DFT results

| Crystal | System | Method | Remark | Transition level above valence band of amorphous InGa3Zn2O8 (+1/0) [eV] |
|---|---|---|---|---|
| H interstitial near the amorphous Al<sub>2</sub>O<sub>3</sub>/amorphous InGa<sub>3</sub>Zn<sub>2</sub>O<sub>8</sub> interface | 1.9 Å from interface 1 in a-Al<sub>2</sub>O<sub>3</sub>, bonded to 1 O for q = +1 and to 1 Ga for q = -1 | r2SCAN | one site in one model; one charge is only metastable; the H stays a proton, with its electrons on the stack's own atoms; the same calculation in HSE06 missed its lab check | 2.91 |
| an O vacancy near the interface of amorphous HfO2 on amorphous InGa3Zn2O8 | 2.5 Å into the amorphous InGa3Zn2O8 from interface 1 | TASK | one site in one model; a metastable level in HSE06; the same calculation in HSE06 missed its lab check | 1.69 |